Computed values

At the RPBE on r2SCAN+rVV10 geometries level, a ferroelectric o-phase (Pca21) Hf0.5Zr0.5O2 (001) layer between two grounded O-terminated IrO2 (100) contacts (8 cation planes thick, ordered alloy, rutile IrO2 strained to fit the film, abrupt single-domain model, polarization counted from cubic fluorite, with 1 O removed for each outermost cation at its top interface, polarized away from the top interface) (remark: not checked against measurements; an electrode reconstructed; the reference film became distorted at an interface) shows a change in the top electron barrier on going from the stoichiometric to the off-stoichiometric interface of -1.09 eV.
According to HSE06 on r2SCAN geometries, an O atom (bonded to 2 Ga and 1 Zn; 3.59 Å from the defect) at interstitial H (charge -1; as H on metal; nearest metals Ga at 1.7 Å, Zn at 1.9 Å, Zn at 2.6 Å, Ga at 3.1 Å and Ga at 3.3 Å) in amorphous In-Ga-Zn-O (In:Ga:Zn = 1:4:1) (remark: such values missed their lab check; a learned potential made the glass; usually not the lowest form at this charge) has an oxygen-17 quadrupolar coupling C_Q of 4.96 MHz.
According to r2SCAN+rVV10, the band of the antisymmetric Mo-O stretch of O bonded to Mo (mixed with the Si-O stretch of O bonded to Mo and Si; one mode per cell) at the reacting site after the step O-H* + MoO2Cl2 → O-MoO2Cl* + HCl on 4H-SiC(0001) passivated with one OH group per surface silicon (cell area 1.0 nm²) (remark: an idealized termination; the product may have lower forms) has an average interatomic distance in the bonds that stretch of 1.684 Å, an interatomic force constant along the bond axis, from the Cartesian Hessian of 48.5 eV/Å² and an assigned motion's contribution to the vibrational band of 47 %.
According to r2SCAN, missing O atom with S added, near the boundary of amorphous HfO2 on amorphous InGaZnO4 (at a depth of 0.0 Å in amorphous HfO2 from interface 1) (remark: one site in one model; shallow levels aren't counted; the defect moves or rebonds away from this site; includes a wider rearrangement of the stack; a more oxidized form may be more stable) has a preferred charge state for a Fermi level at the valence band top of amorphous InGaZnO4 of 6 e and a most stable charge state when E_F lies at the CBM of a-InGaZnO4 of 2 e.
At the binary-encounter-Bethe (BEB) theory on Hartree-Fock orbitals with an ωB97M-V threshold level, gaseous SnH2(thf) (name: dihydrido(tetrahydrofuran)tin) (remark: this method missed its lab check) shows a total electron ionization (EI) cross-section maximum of 16.3 Å².
At the DD-PBE0 on r2SCAN geometries level, amorphous SiO2 (densified) containing one interstitial Co atom (Fermi level in the centre of the gap) (remark: not checked against measurements; the glass is a bond-switching model) shows a thermodynamically stable charge state of 2 e.
According to r2SCAN, vacancy-mediated iron diffusion in rhodium aluminide (RhAl) (Pm-3m, No. 221) (substituting for Al, as a complex with a vacant Al site) (remark: not checked against measurements) has an E_b(solute–vacancy), with E_b > 0 for attraction of -0.05 eV.
At the HSE06 level, an interstitial fluorine atom neighboring substitutional zinc (F_{i}–Zn_{Si}) in diamond cubic elemental silicon (Fd-3m, No. 227) (energetically preferred configuration in each charge state) shows a lowest principal value of the elastic dipole tensor for q = -1, E_F = E_VBM (positive = expansive) of 6.3 eV, an intermediate principal component of the defect elastic dipole in charge state -1, Fermi energy at the valence-band maximum, positive for a defect that expands the host of 6.9 eV and a highest principal component of the elastic dipole tensor, P_max (charge state -1, Fermi level at the valence band maximum, positive for expansion of the host) of 15.7 eV.
According to r2SCAN+rVV10, the ligand transfer F* + AlCl(CH3)2 → Cl* + AlF(CH3)2, which hands Cl to a top La atom (originally bonded to 9 F; already with 1 Cl in place of as many F) on LaF3 (0001) surface (1.33 nm² surface cell) (remark: other bonds change too; the saddle covers only part of the step; the saddle may be that of another motion) has an interatomic Cl-La distance in the activated complex (bond made by the reaction) of 4.37 Å, an interatomic Al-F distance in the activated complex (bond made by the reaction) of 1.77 Å, an Al-Cl separation at the saddle point (bond broken in the reaction) of 2.27 Å, a F–La distance at the saddle point, shorter of two bonds broken by the reaction of 3.20 Å, a F-La distance at the transition state, a bond that the reaction breaks, longer of two of 4.23 Å and a lower bound on the barrier's imaginary frequency along the reaction coordinate at the transition state of 44 cm^-1.
According to r2SCAN+rVV10, the reaction Sr-O + HCl → Sr-Cl + H-O of one molecule with one Sr-O bond in a-SrTiO3 (one 2.44 Å bond taken as a low-product site, its attacked Sr bound to 7 O and its leaving O bound to 1 Ti and 3 Sr at 100°, 105° and 111° to the bond) (remark: a learned potential made the glass; other bonds change too; the molecule splits at another bond first; the attacked bond doesn't fully break) has a ZPE correction to the reaction energy (from the gas-phase molecule and pristine glass) of 0.15 eV.
At the HISS level, an O vacancy near the interfaces of HfO2 over SiO2 on Si(001) (0.3 Å into the Si from interface 1, the upper (001) face of Si against SiO2, total charge 0, reaction: Si-Si + NH3 → Si-NH2 + H-Si) (remark: one path at one site in one model; the molecule starts bonded to another atom; not checked against measurements) shows a forward activation energy of 4.09 eV and a reaction energy, ΔE of 2.56 eV.
According to r2SCAN, interstitial N paired with Co substituting for Al in aluminium (Al) (Fm-3m, No. 225) (supercell of 108 sites, d_pair = 1.96 Å, no host neighbors in common, CN(N–Al) = 3) has a closest N-Al contact of 1.84 Å.
At the rev-vdW-DF2 level, Co(acac)2 adsorbed on Co/Si-terminated CoSi(100) precovered with 3.8 I per nm² (1.56 nm² cell, acac: acetylacetonate) (remark: a pose with a barely broken bond is lower; an adsorbed state may be short-lived; the search may have missed a lower arrangement of the layer) shows a q_ads (Bader) of -0.21 e, a ΔΦ (after minus before adsorption) of -0.85 eV and a highest harmonic wavenumber of the adsorbate of 3116 cm^-1.
According to RPBE//r2SCAN+rVV10, the reaction GaCl3(g) → GaCl2* + Cl* (dissociative adsorption; GaCl2 goes to the Sb atom and Cl to the Al atom) at two bonded surface atoms (bare Al and bare Sb) on clean AlSb(110) surface (1.61 nm² surface cell) (remark: r2SCAN+rVV10 missed its lab check on barriers; the saddle may be that of another motion) has a ΔE‡ (from the adsorbed state) of 0.31 eV and a ΔE‡ measured from the infinitely separated reactants of -1.07 eV.
At the PBEsol level, C_1 on Ru(10-10) (remark: not checked against measurements) shows an E_ad, free-atom reference (negative for exothermic adsorption) of -7.974 eV.
According to HSE06 + one-dimensional multiphonon theory, a titanium vacancy (VTi) in anatase titanium(IV) oxide (M_tot = 2 μ_B at q = 0, M_tot = 1 μ_B at q = -1, metastable state at q = -1) (remark: one charge is never the lowest (negative U); the host also self-traps holes; from an extrapolated curve; other routes probably dominate; such values missed their lab check badly, and real capture can be far faster) has a hole-capture cross section of the -1 charge state at 300 K, direct multiphonon process of 9.1e-17 cm², a hole-capture cross section of the -1 charge state at 150 K, direct multiphonon process of 1.1e-16 cm², a hole-capture cross section of the -1 charge state at 450 K, direct multiphonon process of 9.3e-17 cm², a nonradiative hole capture coefficient at 300 K, direct multiphonon emission, for a centre initially in charge state -1 of 8.8e-10 cm³/s and a thermal activation energy of σ_p near 300 K, hole capture by the defect in charge state -1 of 0.00 eV.
At the optB86b-vdW on r2SCAN geometries level, Zr migration by the vacancy mechanism in Ni2Al3 (P-3m1) (on Ni's site, paired with a vacancy of Ni, rich limits set by the pure elements or spontaneous vacancies, ignoring other compounds) (remark: the same calculation in r2SCAN missed its lab check; an upper bound; diffusion in real samples may be far faster) shows an activation energy of diffusion with equilibrium vacancies, Ni-rich of 3.77 eV and an activation energy of diffusion with equilibrium vacancies, Al-rich of 2.23 eV.
At the PBEsol level, the band of the O-H stretch of hydrogen-bonded OH bonded to Si (one mode per cell) at the reacting site before the step O-HfCl3* + iPrOH → O-HfCl2(OiPr)* + HCl (earlier: HfCl4 binds at O-H and loses Cl as HCl) on hydroxylated (101) face of α-cristobalite SiO2 with 4.9 OH nm⁻² present as single silanols (cell area 1.6 nm²) shows an average interatomic distance in the bonds that stretch of 0.985 Å.
According to DD-PBE0 on HSE06 geometries, an interstitial iron atom (Fe_{i}) in zinc blende gallium monoarsenide (charge +2, spin 2, about C3v symmetry, nucleus: Ga with 4 As at 2.44 to 2.51 Å, 5.12 Å from the atom with the most spin) (remark: the isotropic part lacks core polarization) has a ⁶⁹Ga isotropic hyperfine coupling of -14.1 MHz and a ⁶⁹Ga anisotropic hyperfine parameter b (A∥ = a + 2b) of -0.28 MHz.
At the PBEsol on HSE06 geometries level, an interstitial tungsten atom (W_{i}) in zinc blende GeSi (an ordered alloy, charge +1, spin 1/2, about C3v symmetry, nucleus: Si with 4 Ge at 2.39 to 2.41 Å, 4.6 Å from the atom with the most spin, mean of 6 alike) (remark: sensitive to the k-mesh) shows a Voronoi spin population of the atom of 0.005 electrons.
At the r2SCAN+rVV10 level, a 2-atom Zn cluster on bare tetragonal W2N(001), of the β-Mo2N type (lowest form found, unreacted with the surface) (remark: this method missed its lab check; the program warned about an electronic state; the slab's magnetism may be an artefact; the surface is metastable, as it has a lower form) shows a cluster binding energy per atom vs. separated adatoms on the surface (positive = bound) of -0.24 eV and an E_detach (one atom to an isolated adatom) of -0.48 eV.
At the r2SCAN level, an O atom (bonded to 5 Zn; to 4 Zn without the defect; 3.12 Å from the defect) at an O vacancy (charge 0; the missing O was bonded to 1 Ga and 2 Zn; nearest metals Zn at 1.3 Å, Ga at 1.6 Å, Ga at 2.8 Å, Zn at 2.9 Å and Zn at 3.4 Å) in amorphous In-Ga-Zn-O (In:Ga:Zn = 1:3:6) (remark: not checked against measurements; a learned potential made the glass; with the core hole its sign may differ) shows an O 1s BE shift (initial state only) vs. mean O BE of the defect-free film of -0.13 eV and a defect-induced initial-state shift in the O 1s binding energy of the same atom of -0.04 eV.
At the LDA + Kubo-Greenwood on PBEsol geometries level, a random distribution of Si on the Co sublattice of dicobalt silicide (Co2Si) (Pnma, No. 62) (12.0 defects per 100 total sites or 18% of Co sites, initial moments parallel, no phonons, isotropic average, spin-up and spin-down conductivities summed) (remark: may be somewhat high, as the method gives the perfect crystal a resistivity too; spin mixing could raise it; the host has few or slow carriers, so it may be off severalfold; any ferromagnetism of this host is weak, and may not be real; a cell changed shape, which a film might not allow) shows a ρ_res of 198 μΩ·cm and a ρ_res/c (c = defect concentration) of 17 μΩ cm per % of sites.
At the one-shot HSE06 on r2SCAN+rVV10 orbitals and geometries level, an isolated slab with 6 metal-atom layers built from bulk P42/nmc ZrO2 in the (101) orientation (1 Nb on Zr sites and 1 N on O sites per 45 Å² cell, second cation layer from the surface, unterminated, Miller indices referred to a 3.6 × 3.6 × 5.2 Å cell) (remark: the same calculation in r2SCAN+rVV10 missed its lab check) shows a segregation energy from the film center, negative if favorable of -0.181 eV per Nb.